| crystal | symmetry | system | theory | positron lifetime at the Cu vacancy [ps] |
|---|---|---|---|---|
| Cu3 O12 Ru4 | Im$\bar{3}$, No. 204 | vacancy: Cu | two-component LDA, unrelaxed | 185 |